At the r2SCAN+rVV10 level, the reaction Hf(MeCp)2Me(OMe) → C14H19HfO* + H* (by C-H scission; Hf(MeCp)2Me(OMe) = methoxo(methyl)bis(methylcyclopentadienyl)hafnium) at a full inhibitor layer of bis(dimethylamino)dimethylsilane (bound by SiMe2(NMe2)2 → SiC6H17N2* + ½ H2; 1.9 per nm²), less one molecule per cell, on pristine Ru(0001) (simulation cell cross-section 1.57 nm²) shows a Bader net atomic charge of the reacting Ru at the saddle point of 0.05 e, a Bader net atomic charge of the reacting C at the saddle point of -0.25 e and a Bader net atomic charge of the reacting H at the saddle point of -0.03 e.